Calculated properties

compound  space group  system  method  result
CrCs2H4F10(10-1)  P21/c, monoclinic  top layer F, then F and H  r2SCAN+U  outer atoms move out from slab middle (F) -0.14 Å
Cu3Ti2(100)  P4/nmm, tetragonal  top layer Cu3Ti2, then Cu3Ti2  r²SCAN  outer atoms move out from slab middle (Ti) -0.06 Å; outer atoms move out from slab middle (Cu) -0.08 Å
rock-salt CsH(111)  -  top layer half a plane of Cs, then H  r2SCAN+rVV10  outer atoms move out from slab middle (Cs) -0.32 Å
Rb2PuCl5  Pnma  (100) surface, ending in Cl over Cl and 2 Rb  r2SCAN+rVV10  outer atoms move out from slab middle (Cl) 0.00 Å